DFT (r2SCAN) gives V_O + Cl near the interface of o-HfO2(100) on amorphous SiO2 (orthorhombic HfO2 side, distance to interface 1 = 0.3 Å) (remark: one site in one model; the passivant doesn't stay bonded at the defect; its depth differs with its charge; not checked against measurements) a binding energy (positive if bound) relative to a free Cl atom (Fermi level at the VBM of orthorhombic HfO2) of 1.67 eV. ωB97M-V/SMD//B3LYP-D4 with 12 explicit outer waters gives the reaction [AsO2(H3SiO4)(OH)]⁻(aq) ⇌ [AsO3(H3SiO4)]²⁻(aq) + H⁺(aq) (ligand, in any protonation state: silicate) (remark: this method missed its lab check; the method's mean absolute error on like measurements is 1.6 log units) an acid dissociation constant (pKa) at 25 °C of 5.9 and a standard-state reaction Gibbs free energy (25 °C) of 33.8 kJ/mol. LAK on r2SCAN geometries gives an O atom (bonded to 3 Ga; 3.52 Å from the defect) at interstitial H (charge +1; as a hydroxyl; nearest metals Ga at 2.4 Å, Ga at 2.5 Å, Ga at 2.8 Å, Ga at 3.0 Å and Ga at 3.1 Å) in amorphous Ga2O3 (remark: such values missed their lab check; a learned potential made the glass; includes a lasting rearrangement of the glass) an oxygen-17 quadrupolar coupling C_Q of 5.64 MHz. optB88-vdW//rev-vdW-DF2 gives AlClF on Al-terminated NiAl(100) (remark: the same calculation in rev-vdW-DF2 missed its lab check) a formation energy w.r.t. Al(s) + HCl(g) + HF(g) + H2(g) of -4.25 eV. r2SCAN+rVV10 gives a vacancy of O at the 180° domain wall on (010) in polar orthorhombic (Pca21) Hf0.5Zr0.5O2 (with the tetragonal pattern kept and the polar layers in register, cations ordered in planes that alternate along c, at -1% biaxial strain across the polar axis, charge 0, defect at (0.25, 0.75, 0.25) of the non-polar parent's cell, 3-fold O site, one defect per 53 Å² of wall) (remark: not checked against measurements) an absolute domain-to-domain energy difference of the defect of 0.033 eV. PBE0-D3(BJ)/SMD//B3LYP-D4 gives aqueous-phase silicon–nitrogen bond hydrolysis assisted by NH3 in silicon nitride modeled as the Si(OH)3-NHSi(OH)3 cluster (3 added explicit waters, c(etchant) = 1 mol/L, along the associative path) (remark: this method missed its lab check) a Gibbs free energy of association of the separated reactants into the reactant complex at 25 °C of 1.2 kJ/mol, a Gibbs free energy of the first transition state (Si-O bond formation and H transfer) relative to the separated reactants at 25 °C of 52.1 kJ/mol, a ΔG(INT1, adduct) at 25 °C relative to separated reactants of 38.3 kJ/mol, a Gibbs free energy of the second transition state (H transfer) relative to the separated reactants at 25 °C of 53.1 kJ/mol, a relative Gibbs energy of the adduct INT2 (25 °C, separated reactants as zero) of 16.5 kJ/mol and a G_rel of the 3rd TS (Si-N bond-breaking step, T = 25 °C, zero at isolated reactants) of 20.7 kJ/mol. HISS predicts that interstitial H near the β-Ga2O3(-201)/a-Al2O3 interface (host a-Al2O3, depth from interface 1: 4.7 Å, bonded neighbors: 1 O at q = +1, 2 Al at q = -1) (remark: one site in one model; a metastable level in HSE06; the same calculation in HSE06 missed its lab check) has a thermodynamic transition level ε(0/-1) relative to the β-Ga2O3 VBM of 4.07 eV. rev-vdW-DF2 gives the band of the wag of NH2 bonded to N and Ru (mixed with the N-N stretch of NH2 bonded to N and Ru; skeletal bend at Ru bonded to two N and two O; one mode per cell) at the reacting site after the step O-Ru(EtCp)* + N2H4 → O-Ru(NHNH2)* + EtCpH (earlier: Ru(EtCp)(dmpd) binds at O-H and loses dmpd as Hdmpd; dmpd = 2,4-dimethylpentadienyl) on Q³ α-cristobalite SiO2(101) surface (4.9 SiOH nm⁻²) (in-plane cell area of 1.6 nm²) (remark: not checked against measurements; the product may have lower forms) an integrated IR absorption intensity per cell, polarised along the surface normal of 14 km/mol. hybrid DFT (HSE06) predicts that a nearest-neighbor Sr_{Hf}–Y_{Hf} pair in o-hafnium oxide (space group Pca21) (charge 0, spin 1/2, about C1 symmetry, nucleus: Y with 8 O at 2.10 to 2.53 Å, part of the defect, 4.34 Å from the atom with the most spin) (remark: a lower, rearranged state exists; the electron may be partly the host's own) has a Voronoi spin population of the atom of 0.001 electrons and a p-projected spin magnetization within the atom's PAW sphere of 0.001 electrons. hybrid DFT (HSE06) gives a Si dangling bond (backed by three N) near the interface of Si3N4 on GaN(1-100) (5.0 Å into the amorphous Si3N4 from interface 2) (remark: one site in one model; one charge is only metastable; this method missed its lab check) a trap energy ET − EV for the +1/0 transition, with respect to the GaN valence band of 3.59 eV, a trap energy ET − EV for the +1/-1 transition, with respect to the GaN valence band of 3.50 eV and a trap energy ET − EV for the 0/-1 transition, with respect to the GaN valence band of 3.41 eV. vdW-DF2 predicts that Ru(η5-C5H5)2 adsorbed on clean Re(0001) (adsorbed without dissociation, 0.95/nm²) (remark: the same calculation in r2SCAN+rVV10 missed its lab check; partly dissociated, with a bond stretched by over 18%; at best metastable, as a reacted form is lower in r2SCAN+rVV10) has an adsorption energy, negative when adsorption is favourable of -0.88 eV. DD-PBE0 on HSE06 geometries predicts that Mg on Zr's site next to a vacancy of O in monoclinic ZrO2 (space group P21/c) (charge -1, spin 1/2, on the O site with 3 Zr at a mean 2.09 Å, about C1 symmetry, nucleus: Zr with 6 O at 2.04 to 2.26 Å, with the most spin) (remark: hardly checked against measurements for such a metal; the orbital term is left out, and may be large; the isotropic part lacks core polarization) has an axial hyperfine parameter b of ⁹¹Zr (defined by A∥ = a + 2b) of -15.9 MHz. DFT-PBEsol predicts that a MgO/BeO superlattice (rock salt, (001) orientation) (2 and 1 cation planes in turn, stress-free, space group Cm, pseudocubic axes a ≤ b) (remark: the same calculation in r2SCAN+rVV10 missed its lab check; the rock-salt cell is probably only metastable; functionals give different forms of the rock-salt cell; functionals disagree on how polar it is) has a frequency of the soft mode polarized along a of 235 1/cm, a soft-mode frequency along the b axis of 235 1/cm, a wavenumber of the soft transverse optical phonon polarised along c of 331 1/cm, a relative contribution of the soft mode to the lattice dielectric constant along a of 0.10, a soft-mode dielectric strength normalised to the sum over all polar phonons (E ∥ b) of 0.10 and a fractional soft-mode contribution to ε_ion along c of 0.34. rev-vdW-DF2 gives the band of the antisymmetric C-H stretch of CH3 bonded to C (4 modes per cell) at the reacting site after the step AlMe2(OiPr) → AlMe(OiPr)* + Me* on clean Mo(110) (in-plane cell area of 1.1 nm²) (remark: such values missed their lab check in r2SCAN+rVV10; the product may have lower forms) an intensity-weighted mean harmonic frequency of 2995 1/cm. DFT (r2SCAN) predicts that α-Ga2O3 (R-3c) with Mo on 6.25% of the Ga sites (2.6×10²¹ cm⁻³) (periodic array of neutral dopants, at the undoped r2SCAN lattice, no spin-orbit coupling) (remark: not checked against measurements) has a change in VBM energy due to doping, with the host atom cores as reference of -0.079 eV, a remaining spectral weight at the top of the valence band of 94 %, a Mo character of the VBM of 0.3 %, a minority-spin VBM minus majority-spin VBM of 0.027 eV, a CBM shift upon doping, with host-core alignment of 0.208 eV and an unfolded spectral weight of the conduction band minimum of 94 %. HSE06 (relaxed in HSE06) gives Cl on O's site in amorphous Ga-Zn oxide (Ga:Zn = 1:2) (mean over sites, Fermi level at the conduction band minimum, against ½Cl2 and ½O2) (remark: a learned potential made the glass; not checked against measurements) a defect formation energy, q = +1 of 1.95 eV.